Simulation summary

chlorinated m-HfO<sub>2</sub>(-111) (2.3 terminal Cl/nm², 6.9 bridging Cl/nm²), reaction Mo(CO)6 → Mo(CO)5* + CO, 1.31 nm² surface unit cell by ωB97M-V//r2SCAN+rVV10 (remark: r2SCAN+rVV10 missed its lab check on barriers; includes the strain of a crowded layer) => surface reaction barrier starting from the adsorbed state 1.38 eV, transition-state energy referenced to the reactants at infinite separation 0.84 eV